Simulation summary

| Formula | Symmetry | System | Method | Remark | Result |
|---|---|---|---|---|---|
| m-HfO₂(010) clad between Pt(111) electrode layers | - | Pt atom (bonded to 1 C at 1.98 Å, 6 Pt at 2.70 to 3.08 Å and 1 Hf at 3.06 Å; bonded to the added C; 0.3 Å outside the electrode's outer plane) at C on O's site (1.3 Å outside the electrode's outer plane) in a stack | LAK ΔSCF on r2SCAN geometries | atoms' shifts narrowly missed their lab check; one small model of the interface; atoms move off their sites | Pt 4f core-level shift relative to the mean binding energy inside the defect-free electrode 0.75 eV |
| MgO | Fm-3m | Pt on Mg's site, charge -2, atom: Pt with 4 O at 2.03 to 2.56 Å and 5 Mg at 2.34 to 2.60 Å, part of the defect | PBEsol ΔSCF on r2SCAN geometries | such values missed their lab check, which had only other elements | Pt 4f core-level binding energy shift relative to substitutional Pt on the Mg site in charge state +2 -6.89 eV |